Computed values

## CsHO in #62, (100) surface plane, 11.0 Å thick layer
DFT-HSE06 results
ionisation energy: 4.49 eV

## CS3Te3Y8 in #166, H_i[0] defect, supercell of 30 atoms
DFT-HSE06 results
D(E) averaged from about 0.4 eV below to about 0.4 eV above EF: 0.324 states/eV per atom

## HfNi4P2 in #136, Vac_P[0] defect, supercell of 28 atoms
r²SCAN+rVV10 results
D(E) averaged from about 0.4 eV below to about 0.4 eV above EF: 0.671 states/eV per atom

## Ag3In in #194, Zn_In defect, on 1 of 6 sublattice sites
DFT-HSE06 results
D(E) averaged from about 0.4 eV below to about 0.4 eV above EF: 0.277 states/eV per atom

## C2NZr6 in #136, (001) surface plane, 10.0 Å thick layer
DFT-HSE06 results
remark: doubtful: it includes the strain energy of another functional's geometry
surface energy: 2.66 J/m^2

## TiBi2 in I4/mcm
DFT-PBEsol results
ΔHf: -0.22 eV per atom

## theta-Al2O3, (001) surface plane, 10.9 Å thick layer
DFT-PBEsol results
electron affinity χ: 3.85 eV
expt.: Al2O3 (phase not stated): electron affinity 1.92 eV

## Pd3V in #194
DFT (LDA) results
D(E) averaged from about 0.2 eV below to about 0.2 eV above EF: 0.908 states/eV per atom
spin polarization near the Fermi level: 57.13 %
largest atomic spin magnetic moment: 1.039 Bohr magnetons

## MoSSe9Ta4 in #8, Sb_Se defect (site 9 of 9), on 1 of 27 sublattice sites
PET-OMat-S (machine-learned potential) results
remark: doubtful: it includes the strain energy of another functional's geometry
substitution energy: 1.44 eV

## IrNbTiV in #216, (110) surface plane, 8.7 Å thick layer
DFT-HSE06 results
vacuum work function: 4.51 eV

## Se6Sn2Zr, P_Se defect in a sheet, on 1 of 24 sublattice sites
MS1 results
vacuum work function: 5.84 eV

## C2Ge2Si3Sn in #6
GFN1-xTB (tight binding) results
D(E) averaged from about 0.4 eV below to about 0.4 eV above EF: 0.088 states/eV per atom